Simulation summary

At the PET-OMat-S (machine-learned potential) level, ZrTi3Si4 (space group Pm) shows a heat of formation of -0.79 eV per atom. At the MACE-MPA-0 (machine-learned potential) level, MgZn2O3 (space group Cm, monoclinic) shows a heat of formation of -1.97 eV per atom. At the revPBE+D3(BJ) level, a sheet of Ga2SeS shows a heat of formation of -0.58 eV per atom. At the PET-OMat-S (machine-learned potential) level, Mn6Hg2CN (space group P4/mmm) shows a heat of formation of -0.04 eV per atom. At the r2SCAN+SOC level, CaYScTe2Se2 (space group P2/m) (remark: doubtful: it includes the strain energy of another functional's geometry) shows a heat of formation of -1.87 eV per atom. At the DFT-PBEsol level, ThP2 (space group P4/nmm, tetragonal) shows a heat of formation of -1.08 eV per atom. According to PET-OMat-S (machine-learned potential), nickel cobalt sulphide (NiCo2S4) (space group C2/m, monoclinic) has a heat of formation of -0.38 eV per atom. At the rev-vdW-DF2 level, ScBN2 (space group P-6m2) shows a heat of formation of -0.10 eV per atom. According to DFT-PBEsol, Rb2KNbO8 (space group I-42m) has a heat of formation of -1.49 eV per atom. According to PET-OMat-S (machine-learned potential), ZrSnSe4 (space group P-4m2, tetragonal) has a heat of formation of -0.65 eV per atom. According to DFT-PBEsol, Sb2Hf2O7 (space group Fd-3m, cubic) has a heat of formation of -2.34 eV per atom. According to PET-OMat-S (machine-learned potential), Hf2ZrWN4 (space group P2/m, monoclinic) has a heat of formation of -1.35 eV per atom. According to PET-OMat-S (machine-learned potential), InGa3Al2N6 (space group Cm, monoclinic) has a heat of formation of -0.70 eV per atom. At the DFT-PBEsol level, SrSnBi2 (space group I4/mmm, tetragonal) shows a heat of formation of -0.43 eV per atom. At the PET-OMAD-S (machine-learned potential) level, ScTaC2 (space group R-3m) shows a heat of formation of -0.76 eV per atom. According to DFT-PBEsol, ordered Sc0.5Al0.5N (space group R-3m, rhombohedral) has a heat of formation of -1.67 eV per atom. According to DFT (LDA), IrPdSi2 (space group P21/m) has a heat of formation of -0.71 eV per atom. According to LAK, ordered CrSe0.25Te0.75 (space group P4mm, tetragonal) (remark: not the ground state; doubtful: it includes the strain energy of another functional's geometry) has a heat of formation of 0.27 eV per atom. According to rev-vdW-DF2, carborundum (SiC) (space group Pmm2, orthorhombic) has a heat of formation of 0.78 eV per atom. Experimentally, SiC (phase not stated) has a formation enthalpy of -65.3 kJ/mol (298 K). At the LAK level, ordered Hf0.25Ti0.75Si2 (space group C222, orthorhombic) (remark: doubtful: it includes the strain energy of another functional's geometry) shows a heat of formation of -0.38 eV per atom. At the DFT-r2SCAN level, a nanosheet of iron dichloride (FeCl2) shows a heat of formation of -1.07 eV per atom. According to DFT-PBE, In2GaAlSe6 (space group R3, rhombohedral) has a heat of formation of -0.52 eV per atom. At the SCAN level, Si3Se2O4 (space group C2, monoclinic) (remark: doubtful: it includes the strain energy of another functional's geometry) shows a heat of formation of -2.06 eV per atom. According to DFT-r2SCAN, vanadium(IV) sulfide (VS2) (space group Pa-3, cubic) (remark: doubtful: it includes the strain energy of another functional's geometry) has a heat of formation of -0.80 eV per atom. At the DFT-PBE level, NbCu (space group P63/mmc, hexagonal) (remark: doubtful: it includes the strain energy of another functional's geometry) shows a heat of formation of 0.60 eV per atom. At the DFT-PBE level, ScNbGa4 (space group F222) (remark: doubtful: it includes the strain energy of another functional's geometry) shows a heat of formation of -0.23 eV per atom. According to DFT-r2SCAN, Zr2Co2AsSb (space group R3m, rhombohedral) (remark: doubtful: it includes the strain energy of another functional's geometry) has a heat of formation of -0.83 eV per atom. According to DFT-PBE, CsNaO8I2 (space group R-3m, rhombohedral) (remark: doubtful: it includes the strain energy of another functional's geometry) has a heat of formation of -0.65 eV per atom. According to revPBE+D3(BJ), HgZnSTe (space group R3m, rhombohedral) has a heat of formation of -0.31 eV per atom. According to DFT (LDA), Nb2Mo2O11 (space group R-3m) (remark: doubtful: it includes the strain energy of another functional's geometry) has a heat of formation of -2.60 eV per atom. At the DFT-PBEsol level, Cd2AsCl (space group P-6m2) shows a heat of formation of -0.25 eV per atom. At the DFT-PBE level, CuPt-ordered In0.5Ga0.5Sb (space group R3m, rhombohedral) shows a heat of formation of -0.12 eV per atom.